Crystal & System & Method & Remark & Initial-state part of the In 3d5/2 shift (relative to In bonded to 3 Cl in gaseous InCl3) [eV] \\
\hline
low-cristobalite SiO2 (101) facet terminated by single silanols at 4.9/nm² & In atom (in C6H18ClInSbSi2; bonded to Cl and Sb, and to 2 O of the surface) of the adsorbed product of the step O-InCl2* + Sb(SiMe3)3 → O-InCl(Sb(SiMe3)2)* + SiMe3Cl (earlier: InCl3 monomer binds at O-H and loses Cl as HCl), coverage 0.61 × 10¹⁴ cm⁻² & r2SCAN ΔSCF on r2SCAN+rVV10 geometries & not checked against measurements; the product may have lower forms & -1.22 \\